Simulation summary

Task: estimate the DD-PBE0 on HSE06 geometries result for the complex formed by a vacancy on the N sublattice and H in an interstitial position in β-trisilicon tetranitride (charge -1, spin 1/2, on the N site with 3 Si at a mean 1.74 Å, about C1 symmetry, nucleus: Si with 1 H at 1.71 Å and 3 N at 1.77 to 1.81 Å, 2.93 Å from the atom with the most spin) (remark: this charge is never the stable one).
Answer: integrated spin magnetization in the atom's Voronoi volume 0.156 electrons

Task: estimate the PBEsol on HSE06 geometries result for a substitutional Cd dopant in elemental silicon (charge +1, spin 3/2, about Td symmetry, nucleus: Si with 4 Si at 2.35 Å, 7.72 Å from the atom with the most spin, mean of 12 alike).
Answer: integrated spin magnetization in the atom's Voronoi volume 0.017 electrons

Q: What does HSE06 hybrid DFT give for La on Hf's site in monoclinic HfO2 [P21/c] (charge +1, spin 1, about C1 symmetry, nucleus: Hf with 7 O at 2.04 to 2.18 Å, 2.04 Å from the atom with the most spin) (remark: a lower, rearranged state exists)?
A: The integrated spin magnetization in the atom's Voronoi volume is -0.024 electrons, the s-projected spin magnetization within the atom's PAW sphere is -0.001 electrons, the atomic p spin population ρ_p (PAW sphere) is -0.001 electrons and the atomic d spin population ρ_d (PAW sphere) is -0.025 electrons.

Task: estimate the DD-PBE0 on HSE06 geometries result for P on Si's site next to interstitial F in α-quartz SiO2 [P3221] (charge +1, spin 1/2, about C1 symmetry, nucleus: Si with 4 O at 1.59 to 1.68 Å, 1.68 Å from the atom with the most spin) (remark: HSE06, which gave the structure, may spread the hole too far).
Answer: integrated spin magnetization in the atom's Voronoi volume -0.002 electrons

Q: What does r²SCAN on HSE06 geometries give for F on C's site next to interstitial N in 4H-SiC [P63mc] (4H polytype, charge +1, spin 1/2, on the hexagonal site of C, about Cs symmetry, nucleus: C with 4 Si at 1.85 to 1.89 Å, 2.64 Å from the atom with the most spin, mean of 2 alike) (remark: a lower, rearranged state exists)?
A: The integrated spin magnetization in the atom's Voronoi volume is 0.018 electrons.

Task: estimate the HSE06 hybrid DFT result for a vacancy on the Ga sublattice in gallium monophosphide (charge -1, spin 1, about C3v symmetry, nucleus: Ga with 4 P at 2.36 to 2.39 Å, 2.36 Å from the atom with the most spin, mean of 6 alike).
Answer: integrated spin magnetization in the atom's Voronoi volume 0.017 electrons, s-projected spin magnetization within the atom's PAW sphere -0.001 electrons, atomic p spin population ρ_p (PAW sphere) 0.007 electrons and atomic d spin population ρ_d (PAW sphere) 0.009 electrons

Q: What does PBEsol on HSE06 geometries give for a vacancy on the Ge sublattice in zinc-blende SiGe [F-43m] (an ordered alloy, charge -2, spin 1, about D2d symmetry, nucleus: Ge with 4 Si at 2.40 to 2.41 Å, 6.26 Å from the atom with the most spin, mean of 8 alike) (remark: a lower, rearranged state exists; the state is in doubt)?
A: The integrated spin magnetization in the atom's Voronoi volume is 0.007 electrons.

Q: What does PBEsol on HSE06 geometries give for interstitial O in cubic yttrium(III) oxide [Ia-3] (charge -1, spin 1/2, about C1 symmetry, nucleus: Y with 6 O at 2.24 to 2.30 Å, 4.21 Å from the atom with the most spin) (remark: this charge is never the stable one)?
A: The integrated spin magnetization in the atom's Voronoi volume is 0.005 electrons.